Computed values

Compound  Space group  Case  Method  Remark  Result
In1 Pd2 Ti2  -  (100)-oriented film, ~11 Å thick, indexed on the ordered crystal's axes  HSE06  doubtful: the cells may be in different spin or electronic states, so their differences needn't come from the stated change  work function 3.77 eV
tetragonal Ag1 Au4 Ni1(101)  P4/mmm, No. 123  11.1-Å-thick slab  HSEsol  -  density of states within about 0.2 eV of the Fermi level 0.368 states/eV per atom
Mg2PtPd3  Cmmm  (100) surface, 8.0 Å film  r2SCAN  -  work function 4.33 eV
monoclinic Mo4 Nb4 W3(110)  C2/m, No. 12  4.4-Å-thick slab  r2SCAN  -  surface energy 2.98 J/m²